{"compound": "CdClSbSe2", "space_group": "C2/m", "method": "PBEsol", "shear modulus (VRH average) [GPa]": 16.63, "modulus of elasticity (Hill average) [GPa]": 42.54, "polycrystalline Poisson's ratio ν (Hill average)": 0.279, "v_L (polycrystal) [km/s]": 3.135, "aggregate shear-wave velocity V_S [km/s]": 1.736}
{"compound": "Cl4MnSr", "space_group": "P2/m", "system": "spins up-up-down", "method": "rev-vdW-DF2", "net magnetization [μB/atom]": 0.28}
{"compound": "C14H12Br4", "space_group": "P-1", "method": "PBEsol0", "theoretical E_g (direct) [eV]": 4.358}
{"compound": "TiSe3", "space_group": "Cmcm", "method": "HSE06+D3(BJ)", "remark": "doubtful: it includes the strain energy of another functional's geometry", "formation energy from the elements [eV/atom]": -0.96}
{"compound": "Ga2STe2", "space_group": "C2/m", "system": "+1.2% shear strain between [001] and [010]", "method": "r2SCAN+D3(BJ)", "remark": "doubtful", "conduction-band effective mass [m₀]": 0.30}
{"compound": "As3GaIn4Sb2", "space_group": "Imm2", "system": "+2.25% biaxial strain in the (010) plane", "method": "HSE06", "theoretical band gap [eV]": 0.00}
{"compound": "Au2Bi2In", "space_group": "P2_1/m", "system": "+1.6% biaxial strain in the (100) plane", "method": "SevenNet-0 (machine-learned potential)", "remark": "doubtful: it relaxed to a cell whose proportions differ from the given one's by over 8%", "energy relative to the unstrained structure [meV per atom]": 1.356, "average in-plane normal stress (+ tensile, − compressive) [GPa]": 0.485}
{"compound": "Al2InN2Sb", "space_group": "Cm", "method": "PBEsol", "volume per atom [Å^3/atom]": 18.0}
{"compound": "AgTi", "space_group": "I4_1/amd", "method": "r2SCAN-L", "net magnetization [μB/atom]": 0.76}
{"compound": "Pd5Mg", "space_group": "C2/m", "method": "PET-OMat-S (machine-learned potential)", "bulk modulus [GPa]": 138}
{"compound": "Ag3BiSe4", "space_group": "Pc", "method": "LDA", "density of electronic states g(E) within roughly 0.4 eV on either side of the Fermi level [states/eV per atom]": 0.604}
{"compound": "N2NiOSr3", "space_group": "P4/mmm", "method": "SevenNet-l3i5 (machine-learned potential)", "remark": "not the ground state; without LO-TO splitting", "highest optical phonon frequency at Γ [cm-1]": 652}
{"compound": "AlC2Nb2Ti", "space_group": "P6_3/mmc", "method": "PBEsol", "bulk modulus [GPa]": 202}
{"compound": "Al2Pd5", "space_group": "C2/c", "method": "LDA", "density of electronic states g(E) within roughly 0.4 eV on either side of the Fermi level [states/eV per atom]": 0.407}
{"compound": "MoNb", "space_group": "Pm-3m", "system": "-1% uniaxial strain along [110]", "method": "PBEsol", "remark": "without LO-TO splitting", "highest optical phonon frequency at Γ [cm-1]": 261}
{"compound": "CsKNaSb", "space_group": "P-3m1", "method": "PBEsol", "remark": "without LO-TO splitting", "highest optical phonon frequency at Γ [cm-1]": 153}